First-principles data

[detailed balance with unit sticking on RPBE//rev-vdW-DF2] BH2Br adsorbed on Mo(321) (remark: the same calculation in rev-vdW-DF2 missed its lab check on binding energies; some starts fell apart, so it may be short-lived): desorption rate constant at 200 °C, log10(k/s⁻¹) = -4.1, desorption rate constant at 300 °C, log10(k/s⁻¹) = -0.4, desorption rate constant at 400 °C, log10(k/s⁻¹) = 2.1
[detailed balance with unit sticking on optB88-vdW//rev-vdW-DF2] CH2CHCHCH2 on Si-terminated C54-TiSi2(111) (remark: the same calculation in rev-vdW-DF2 missed its lab check on binding energies): desorption rate constant at 200 °C, log10(k/s⁻¹) = 5.7, desorption rate constant at 300 °C, log10(k/s⁻¹) = 7.8, desorption rate constant at 400 °C, log10(k/s⁻¹) = 9.3
[detailed balance with unit sticking on rev-vdW-DF2] CH3CH2CH3* on Si-terminated IrSi(011) (setting with b < a < c) (remark: this method missed its lab check on binding energies): desorption rate constant at 200 °C, log10(k/s⁻¹) = 11.7, desorption rate constant at 300 °C, log10(k/s⁻¹) = 12.2, desorption rate constant at 400 °C, log10(k/s⁻¹) = 12.5
[detailed balance with unit sticking on r²SCAN+rVV10//rev-vdW-DF2] SiHF3 on Si-terminated RhSi(011) (MnP prototype, axes b < a < c) (remark: the same calculation in rev-vdW-DF2 missed its lab check on binding energies): desorption rate constant at 200 °C, log10(k/s⁻¹) = 12.3, desorption rate constant at 300 °C, log10(k/s⁻¹) = 12.7, desorption rate constant at 400 °C, log10(k/s⁻¹) = 12.9
[detailed balance with unit sticking on r²SCAN+rVV10//rev-vdW-DF2] H2O on the Al-terminated (110) surface of Al3Ti (remark: the same calculation in rev-vdW-DF2 missed its lab check on binding energies): desorption rate constant at 200 °C, log10(k/s⁻¹) = 9.3, desorption rate constant at 300 °C, log10(k/s⁻¹) = 10.3, desorption rate constant at 400 °C, log10(k/s⁻¹) = 10.9
[detailed balance with unit sticking on r²SCAN+rVV10//rev-vdW-DF2] adsorbed HCN on silicon-terminated MoSi2(10-11) (hexagonal polymorph) (remark: the same calculation in rev-vdW-DF2 missed its lab check on binding energies): desorption rate constant at 200 °C, log10(k/s⁻¹) = -6.0, desorption rate constant at 300 °C, log10(k/s⁻¹) = -1.9, desorption rate constant at 400 °C, log10(k/s⁻¹) = 1.0
[detailed balance with unit sticking on r²SCAN+rVV10//rev-vdW-DF2] CH3C(O)CHCCH2* on Al/Ir-terminated IrAl(110) (remark: the same calculation in rev-vdW-DF2 missed its lab check on binding energies): desorption rate constant at 200 °C, log10(k/s⁻¹) = -11.7, desorption rate constant at 300 °C, log10(k/s⁻¹) = -6.3, desorption rate constant at 400 °C, log10(k/s⁻¹) = -2.5
[detailed balance with unit sticking on RPBE//rev-vdW-DF2] SiH3OH adsorbed on Ru/Si-terminated CsCl-type RuSi(110) (remark: the same calculation in rev-vdW-DF2 missed its lab check on binding energies): desorption rate constant at 200 °C, log10(k/s⁻¹) = 6.2, desorption rate constant at 300 °C, log10(k/s⁻¹) = 8.1, desorption rate constant at 400 °C, log10(k/s⁻¹) = 9.3
[detailed balance with unit sticking on optB88-vdW//rev-vdW-DF2] SiH2Cl2 on the Si-terminated (10-12) surface of TaSi2 (remark: the same calculation in rev-vdW-DF2 missed its lab check on binding energies; some starts fell apart, so it may be short-lived): desorption rate constant at 200 °C, log10(k/s⁻¹) = 9.4, desorption rate constant at 300 °C, log10(k/s⁻¹) = 10.7, desorption rate constant at 400 °C, log10(k/s⁻¹) = 11.6
[detailed balance with unit sticking on rev-vdW-DF2] N2 on Ru(10-15) (remark: this method missed its lab check on binding energies): desorption rate constant at 200 °C, log10(k/s⁻¹) = 5.8, desorption rate constant at 300 °C, log10(k/s⁻¹) = 7.7, desorption rate constant at 400 °C, log10(k/s⁻¹) = 9.0
[detailed balance with unit sticking on optB88-vdW//rev-vdW-DF2] SiCl4 on the Si-terminated (111) surface of CoSi2 (remark: the same calculation in rev-vdW-DF2 missed its lab check on binding energies): desorption rate constant at 200 °C, log10(k/s⁻¹) = 10.8, desorption rate constant at 300 °C, log10(k/s⁻¹) = 11.6, desorption rate constant at 400 °C, log10(k/s⁻¹) = 12.1
[detailed balance with unit sticking on optB88-vdW//rev-vdW-DF2] CH3NCH2 on a ScSi(010) surface terminated by both Sc and Si atoms (indexed with c < a < b) (remark: the same calculation in rev-vdW-DF2 missed its lab check on binding energies; the program warned about an electronic state): desorption rate constant at 200 °C, log10(k/s⁻¹) = -2.3, desorption rate constant at 300 °C, log10(k/s⁻¹) = 1.0, desorption rate constant at 400 °C, log10(k/s⁻¹) = 3.3
[detailed balance with unit sticking on r²SCAN+rVV10//rev-vdW-DF2] Al(acetylacetonato)(CH3)2 on a (111)-oriented Rh substrate, acac: acetylacetonate (remark: the same calculation in rev-vdW-DF2 missed its lab check on binding energies; a bond is so stretched that an adsorbate may be little more than its pieces; some starts fell apart, so it may be short-lived; the slab's lower magnetic state isn't used): desorption rate constant at 200 °C, log10(k/s⁻¹) = -9.1, desorption rate constant at 300 °C, log10(k/s⁻¹) = -3.9, desorption rate constant at 400 °C, log10(k/s⁻¹) = -0.2
[detailed balance with unit sticking on optB88-vdW//rev-vdW-DF2] AlH3(N(CH3)3) adsorbed on Al-terminated θ-CuAl2(001) (remark: the same calculation in rev-vdW-DF2 missed its lab check on binding energies): desorption rate constant at 200 °C, log10(k/s⁻¹) = 0.2, desorption rate constant at 300 °C, log10(k/s⁻¹) = 3.2, desorption rate constant at 400 °C, log10(k/s⁻¹) = 5.3
[detailed balance with unit sticking on optB88-vdW//rev-vdW-DF2] SiH3Cl on Ir(111) (remark: the same calculation in rev-vdW-DF2 missed its lab check on binding energies; some starts fell apart, so it may be short-lived): desorption rate constant at 200 °C, log10(k/s⁻¹) = 10.7, desorption rate constant at 300 °C, log10(k/s⁻¹) = 11.4, desorption rate constant at 400 °C, log10(k/s⁻¹) = 11.8
[detailed balance with unit sticking on rev-vdW-DF2] SiH3F on the Si-terminated (111) surface of NiSi2 (remark: this method missed its lab check on binding energies): desorption rate constant at 200 °C, log10(k/s⁻¹) = 12.7, desorption rate constant at 300 °C, log10(k/s⁻¹) = 12.9, desorption rate constant at 400 °C, log10(k/s⁻¹) = 13.1
[detailed balance with unit sticking on optB88-vdW//rev-vdW-DF2] Co(acac)2 adsorbed on Al/Co-terminated CoAl(110), acac: acetylacetonate (remark: the same calculation in rev-vdW-DF2 missed its lab check on binding energies): desorption rate constant at 200 °C, log10(k/s⁻¹) = -5.3, desorption rate constant at 300 °C, log10(k/s⁻¹) = -0.5, desorption rate constant at 400 °C, log10(k/s⁻¹) = 2.8
[detailed balance with unit sticking on rev-vdW-DF2] SiHI3 adsorbed on Ni-terminated δ-Ni2Si(100) (axes b < a < c) (remark: this method missed its lab check on binding energies; some starts fell apart, so it may be short-lived): desorption rate constant at 200 °C, log10(k/s⁻¹) = -8.3, desorption rate constant at 300 °C, log10(k/s⁻¹) = -3.9, desorption rate constant at 400 °C, log10(k/s⁻¹) = -0.8
[detailed balance with unit sticking on rev-vdW-DF2] AlH2F* on Al/Rh-terminated RhAl(110) (remark: this method missed its lab check on binding energies): desorption rate constant at 200 °C, log10(k/s⁻¹) = -16.2, desorption rate constant at 300 °C, log10(k/s⁻¹) = -10.7, desorption rate constant at 400 °C, log10(k/s⁻¹) = -6.8
[detailed balance with unit sticking on rev-vdW-DF2] C2H6* on Co/Si-terminated CoSi(100) (remark: this method missed its lab check on binding energies): desorption rate constant at 200 °C, log10(k/s⁻¹) = 11.1, desorption rate constant at 300 °C, log10(k/s⁻¹) = 11.7, desorption rate constant at 400 °C, log10(k/s⁻¹) = 12.0
[detailed balance with unit sticking on optB88-vdW//rev-vdW-DF2] Cu(hfac)(cod) adsorbed on Cu(111), cod: 1,5-cyclooctadiene, hfac: hexafluoroacetylacetonate (remark: the same calculation in rev-vdW-DF2 missed its lab check on binding energies; some starts fell apart, so it may be short-lived): desorption rate constant at 200 °C, log10(k/s⁻¹) = 4.1, desorption rate constant at 300 °C, log10(k/s⁻¹) = 6.5, desorption rate constant at 400 °C, log10(k/s⁻¹) = 8.1
[detailed balance with unit sticking on RPBE//rev-vdW-DF2] CH3Br(ads) on β-Mo2N(001) (Mo/N-term.) (remark: the same calculation in rev-vdW-DF2 missed its lab check on binding energies): desorption rate constant at 200 °C, log10(k/s⁻¹) = 13.3, desorption rate constant at 300 °C, log10(k/s⁻¹) = 13.5, desorption rate constant at 400 °C, log10(k/s⁻¹) = 13.6
[detailed balance with unit sticking on r²SCAN+rVV10//rev-vdW-DF2] CH3CH2CH2CH3 on the Al-terminated (100) surface of RuAl (remark: the same calculation in rev-vdW-DF2 missed its lab check on binding energies): desorption rate constant at 200 °C, log10(k/s⁻¹) = 11.8, desorption rate constant at 300 °C, log10(k/s⁻¹) = 12.4, desorption rate constant at 400 °C, log10(k/s⁻¹) = 12.7
[detailed balance with unit sticking on rev-vdW-DF2] Ni(EtCp)2 adsorbed on Al/Ni-terminated NiAl(110) (remark: this method missed its lab check on binding energies): desorption rate constant at 200 °C, log10(k/s⁻¹) = 8.6, desorption rate constant at 300 °C, log10(k/s⁻¹) = 10.3, desorption rate constant at 400 °C, log10(k/s⁻¹) = 11.5
[detailed balance with unit sticking on r²SCAN+rVV10//rev-vdW-DF2] SiH4 adsorbed on Ni/Si-terminated NiSi(111) (remark: the same calculation in rev-vdW-DF2 missed its lab check on binding energies): desorption rate constant at 200 °C, log10(k/s⁻¹) = 11.2, desorption rate constant at 300 °C, log10(k/s⁻¹) = 11.5, desorption rate constant at 400 °C, log10(k/s⁻¹) = 11.7
[detailed balance with unit sticking on optB88-vdW//rev-vdW-DF2] Al(N(CH3)2)F2 adsorbed on Al-terminated Al3Ta(110) (remark: the same calculation in rev-vdW-DF2 missed its lab check on binding energies): desorption rate constant at 200 °C, log10(k/s⁻¹) = -10.4, desorption rate constant at 300 °C, log10(k/s⁻¹) = -5.4, desorption rate constant at 400 °C, log10(k/s⁻¹) = -2.0
[detailed balance with unit sticking on rev-vdW-DF2] CH3C(CH3)O* on N/Ti-terminated TiN(100) (remark: this method missed its lab check on binding energies): desorption rate constant at 200 °C, log10(k/s⁻¹) = 8.7, desorption rate constant at 300 °C, log10(k/s⁻¹) = 10.4, desorption rate constant at 400 °C, log10(k/s⁻¹) = 11.5
[detailed balance with unit sticking on r²SCAN+rVV10//rev-vdW-DF2] Ni(CH2CHCH2)Cp adsorbed on Ni(111) (remark: the same calculation in rev-vdW-DF2 missed its lab check on binding energies): desorption rate constant at 200 °C, log10(k/s⁻¹) = 4.4, desorption rate constant at 300 °C, log10(k/s⁻¹) = 6.5, desorption rate constant at 400 °C, log10(k/s⁻¹) = 8.0
[detailed balance with unit sticking on optB88-vdW//rev-vdW-DF2] O2* on Si/Ti-terminated Ti5Si3(0001) (remark: the same calculation in rev-vdW-DF2 missed its lab check on binding energies; the program warned about an electronic state; some starts fell apart, so it may be short-lived): desorption rate constant at 200 °C, log10(k/s⁻¹) = -9.6, desorption rate constant at 300 °C, log10(k/s⁻¹) = -5.1, desorption rate constant at 400 °C, log10(k/s⁻¹) = -2.0
[detailed balance with unit sticking on r²SCAN+rVV10//rev-vdW-DF2] CH3CCH on the γ-TiAl(110) surface terminated by Al (remark: the same calculation in rev-vdW-DF2 missed its lab check on binding energies; the slab's lower magnetic state isn't used): desorption rate constant at 200 °C, log10(k/s⁻¹) = -10.1, desorption rate constant at 300 °C, log10(k/s⁻¹) = -5.3, desorption rate constant at 400 °C, log10(k/s⁻¹) = -2.0
[detailed balance with unit sticking on r²SCAN+rVV10//rev-vdW-DF2] SiBr3I on the Si-terminated (10-12) surface of NbSi2 (remark: the same calculation in rev-vdW-DF2 missed its lab check on binding energies): desorption rate constant at 200 °C, log10(k/s⁻¹) = 10.8, desorption rate constant at 300 °C, log10(k/s⁻¹) = 11.8, desorption rate constant at 400 °C, log10(k/s⁻¹) = 12.5